DFT-LDA gives B6P(0001) (R-3m) (7.9 Å thick film) (remark: doubtful: it includes the strain energy of another functional's geometry) a surface formation energy of 3.05 J/m^2.
EAM (force field) gives Pt2Pd3(100) (C2/m) (4.0 Å thick film) a surface formation energy of 2.10 J/m^2.